Within PET-MAD-S 1.6 (machine-learned potential), TiTa3C3 (R3m, No. 160) is found to have a lowest optical phonon at the zone centre (negative if imaginary) of 75.35 cm⁻¹.

CdCoO2 (R-3m) was studied in MACE-MPA-0 (machine-learned potential), where its lowest optical phonon at the zone centre (negative if imaginary) equals 116.2 cm⁻¹.

Within SevenNet-0+D3(BJ) (machine-learned potential), ordered Sc0.8Al0.2N (C2/m, No. 12) is found to have a lowest optical phonon at the zone centre (negative if imaginary) of 179.9 cm⁻¹.

InGaS3 (Cc, No. 9) was studied in GGA-PBEsol, where its lowest optical phonon at the zone centre (negative if imaginary) equals 50.69 cm⁻¹.

BiSbSe3 (R3m, No. 160) was studied in MACE-MPA-0+D3(BJ) (machine-learned potential), where its lowest optical phonon at the zone centre (negative if imaginary) equals 48.97 cm⁻¹.

Within PET-OMAD-S (machine-learned potential), YScInN3 (Imm2, No. 44) is found to have a lowest optical phonon at the zone centre (negative if imaginary) of 122.3 cm⁻¹.

TaW2C3 (P-6m2, No. 187) was studied in PET-OMat-S (machine-learned potential), where its lowest optical phonon at the zone centre (negative if imaginary) equals 124.2 cm⁻¹.

Ta2NbC3 (P-3m1, No. 164) was studied in GGA-PBE, where its lowest optical phonon at the zone centre (negative if imaginary) equals 102.7 cm⁻¹.

PbSiN2 (P3m1, No. 156) was studied in PBE+D3(BJ), where its lowest optical phonon at the zone centre (negative if imaginary) equals 119.7 cm⁻¹.

VMnP (P4/nmm, No. 129) was studied in MACE-MPA-0 (machine-learned potential), where its lowest optical phonon at the zone centre (negative if imaginary) equals 116.9 cm⁻¹.

MgZr2O5 (Cmcm, No. 63) was studied in SevenNet-0+D3(BJ) (machine-learned potential), where its lowest optical phonon at the zone centre (negative if imaginary) equals 81.99 cm⁻¹.

CoNiGeSi (Pmm2) was studied in GGA-PBE, where its lowest optical phonon at the zone centre (negative if imaginary) equals 146.5 cm⁻¹.